r²SCAN run on low-density amorphous InGaZnO4 (5.24 g/cm³), In atom (bonded to 6 O; 3.48 Å from the defect) at an O vacancy holding one H (charge +1; as H on metal; the missing O was bonded to 2 In and 1 Ga; nearest metals In at 2.0 Å, Ga at 2.0 Å, In at 2.1 Å, Ga at 3.0 Å and In at 3.5 Å) (remark: not checked against measurements; a learned potential made the glass; without the cell's charged background, about 0.2 eV higher per unit of positive charge; with the core hole its sign may differ) finished: initial-state contribution to the In 1s binding energy shift from the average over In atoms in the defect-free film = 0.01 eV, initial-state In 1s core-level binding energy shift relative to the same atom in the defect-free structure = 0.00 eV